First-principles data

According to r2SCAN, Zn5Pt2Ba5 (No. 12) has an imaginary part of the interband dielectric function at 0.5 eV of 53, an imaginary part of the interband dielectric function at 0.75 eV of 40, an imaginary part of the interband dielectric function at 1 eV of 29, an imaginary part of the interband dielectric function at 1.25 eV of 21, an imaginary part of the interband dielectric function at 1.5 eV of 17 and an imaginary part of the interband dielectric function at 2 eV of 10.
According to r2SCAN, Ga4PdRuY2 (No. 38) has an imaginary part of the interband dielectric function at 3 eV of 13 and an imaginary part of the interband dielectric function at 5 eV of 9.7.
According to r2SCAN, ScPd2Si3 (C2/m) has an imaginary part of the interband dielectric function at 3 eV of 15 and an imaginary part of the interband dielectric function at 5 eV of 8.3.
According to r²SCAN+rVV10, Bi2ZnSr2 (No. 72) has an imaginary part of the interband dielectric function at 3 eV of 16 and an imaginary part of the interband dielectric function at 5 eV of 7.6.
According to r2SCAN, Sc2IO6 (No. 136) has an imaginary part of the interband dielectric function at 0.5 eV of 1.2, an imaginary part of the interband dielectric function at 0.75 eV of 0.00, an imaginary part of the interband dielectric function at 1 eV of 0.00, an imaginary part of the interband dielectric function at 1.25 eV of 0.00, an imaginary part of the interband dielectric function at 1.5 eV of 0.00 and an imaginary part of the interband dielectric function at 2 eV of 0.02.
According to r2SCAN, Al5Au2Sr (No. 71) has an imaginary part of the interband dielectric function at 0.5 eV of 23, an imaginary part of the interband dielectric function at 0.75 eV of 19, an imaginary part of the interband dielectric function at 1 eV of 19, an imaginary part of the interband dielectric function at 1.25 eV of 20, an imaginary part of the interband dielectric function at 1.5 eV of 27 and an imaginary part of the interband dielectric function at 2 eV of 26.
At the r2SCAN level, In3Cu2PdMg3 (No. 189) shows an imaginary part of the interband dielectric function at 3 eV of 9.1 and an imaginary part of the interband dielectric function at 5 eV of 3.8.
At the r2SCAN level, MgCaP (No. 139) shows an imaginary part of the interband dielectric function at 3 eV of 9.6 and an imaginary part of the interband dielectric function at 5 eV of 9.5.
At the r²SCAN+rVV10 level, Bi3Pt2Ca3 (No. 63) shows an imaginary part of the interband dielectric function at 0.5 eV of 32, an imaginary part of the interband dielectric function at 0.75 eV of 19, an imaginary part of the interband dielectric function at 1 eV of 16, an imaginary part of the interband dielectric function at 1.25 eV of 16, an imaginary part of the interband dielectric function at 1.5 eV of 16 and an imaginary part of the interband dielectric function at 2 eV of 15.
According to r2SCAN, LaPt (Pnma) has an imaginary part of the interband dielectric function at 3 eV of 14 and an imaginary part of the interband dielectric function at 5 eV of 9.1.
At the r2SCAN level, Ba2MgZn4Sn3 (P-4m2) shows an imaginary part of the interband dielectric function at 3 eV of 19 and an imaginary part of the interband dielectric function at 5 eV of 5.5.
At the r2SCAN level, Al3IrHf3Si2 (No. 189) shows an imaginary part of the interband dielectric function at 3 eV of 20 and an imaginary part of the interband dielectric function at 5 eV of 11.
According to r2SCAN, PdSc2O (No. 12) has an imaginary part of the interband dielectric function at 3 eV of 5.9 and an imaginary part of the interband dielectric function at 5 eV of 6.2.
At the r2SCAN level, Ag2CuCa5 (No. 55) shows an imaginary part of the interband dielectric function at 3 eV of 2.5 and an imaginary part of the interband dielectric function at 5 eV of 2.6.
According to r2SCAN, SnZn5La6 (No. 65) has an imaginary part of the interband dielectric function at 3 eV of 11 and an imaginary part of the interband dielectric function at 5 eV of 6.1.
According to r2SCAN, Ca3RuGa3Ge2 (P-62m) has an imaginary part of the interband dielectric function at 0.5 eV of 15, an imaginary part of the interband dielectric function at 0.75 eV of 22, an imaginary part of the interband dielectric function at 1 eV of 37, an imaginary part of the interband dielectric function at 1.25 eV of 19, an imaginary part of the interband dielectric function at 1.5 eV of 20 and an imaginary part of the interband dielectric function at 2 eV of 18.
At the r2SCAN level, Au5La (No. 216) shows an imaginary part of the interband dielectric function at 3 eV of 11 and an imaginary part of the interband dielectric function at 5 eV of 6.4.
According to r2SCAN, AlZn2LaGe (No. 129) has an imaginary part of the interband dielectric function at 3 eV of 20 and an imaginary part of the interband dielectric function at 5 eV of 9.3.
At the r2SCAN level, GaPt2SrGe (No. 129) shows an imaginary part of the interband dielectric function at 0.5 eV of 70, an imaginary part of the interband dielectric function at 0.75 eV of 45, an imaginary part of the interband dielectric function at 1 eV of 39, an imaginary part of the interband dielectric function at 1.25 eV of 28, an imaginary part of the interband dielectric function at 1.5 eV of 25 and an imaginary part of the interband dielectric function at 2 eV of 14.
According to r²SCAN+rVV10, In2Te3 (No. 12) has an imaginary part of the interband dielectric function at 0.5 eV of 5.9, an imaginary part of the interband dielectric function at 0.75 eV of 4.8, an imaginary part of the interband dielectric function at 1 eV of 6.2, an imaginary part of the interband dielectric function at 1.25 eV of 6.6, an imaginary part of the interband dielectric function at 1.5 eV of 6.9 and an imaginary part of the interband dielectric function at 2 eV of 9.1.
At the r2SCAN level, Pt2Co2GeSi (No. 99) shows an imaginary part of the interband dielectric function at 3 eV of 15 and an imaginary part of the interband dielectric function at 5 eV of 11.
According to r2SCAN, Al5Cu5Sr2 (No. 47) has an imaginary part of the interband dielectric function at 3 eV of 11 and an imaginary part of the interband dielectric function at 5 eV of 6.5.
According to r²SCAN+rVV10, Y8SbAs3Te4 (No. 166) has an imaginary part of the interband dielectric function at 0.5 eV of 11, an imaginary part of the interband dielectric function at 0.75 eV of 4.3, an imaginary part of the interband dielectric function at 1 eV of 5.5, an imaginary part of the interband dielectric function at 1.25 eV of 5.8, an imaginary part of the interband dielectric function at 1.5 eV of 3.3 and an imaginary part of the interband dielectric function at 2 eV of 4.4.
At the r2SCAN level, Zn4Au2Y (No. 65) shows an imaginary part of the interband dielectric function at 3 eV of 12 and an imaginary part of the interband dielectric function at 5 eV of 4.6.